alpha-quartz SiO2, Zn substituting for Si (ZnSi), charge -1, spin 1/2, about C2 symmetry, nucleus: O with 2 Si at 1.61 to 1.63 Å, 2.56 Å from the atom with the most spin, mean of 2 alike by HSE06 hybrid DFT -> isotropic ¹⁷O hyperfine coupling a 0.22 MHz, axial ¹⁷O hyperfine coupling b (A∥ = a + 2b) -1.41 MHz, quadrupole coupling eQVzz/h of ¹⁷O -5.01 MHz, field-gradient asymmetry η 0.37, net spin on the atom (in its Voronoi cell) 0.007 electrons, net p spin on the atom (in its PAW sphere) 0.006 electrons
m-HfO2, Al substituting for Hf neighboring a vacancy on the O sublattice (AlHf–VO), charge 0, spin 1/2, on the O site with 3 Hf at a mean 2.08 Å, about C1 symmetry, nucleus: O with 1 Al at 1.84 Å and 2 Hf at 2.04 to 2.14 Å, 4.02 Å from the atom with the most spin by HSE06 hybrid DFT -> isotropic ¹⁷O hyperfine coupling a -11.3 MHz, axial ¹⁷O hyperfine coupling b (A∥ = a + 2b) -1.45 MHz, quadrupole coupling eQVzz/h of ¹⁷O -1.48 MHz, field-gradient asymmetry η 0.36, net spin on the atom (in its Voronoi cell) 0.026 electrons, net s spin on the atom (in its PAW sphere) 0.001 electrons
corundum (Al2O3), Sb substituting for Al (SbAl), charge -1, spin 1/2, about C3 symmetry, nucleus: O with 3 Al at 1.80 to 1.90 Å, 2.61 Å from the atom with the most spin, mean of 3 alike by HSE06 hybrid DFT -> isotropic ¹⁷O hyperfine coupling a -48.1 MHz, axial ¹⁷O hyperfine coupling b (A∥ = a + 2b) -7.24 MHz, quadrupole coupling eQVzz/h of ¹⁷O 2.96 MHz, field-gradient asymmetry η 0.76, net spin on the atom (in its Voronoi cell) 0.058 electrons, net s spin on the atom (in its PAW sphere) 0.005 electrons